Simulation summary

| crystal | theory | energy change on exchange with a surface atom [eV] |
|---|---|---|
| single Si adatom on the Al(100) surface | r²SCAN+rVV10 | 0.565 |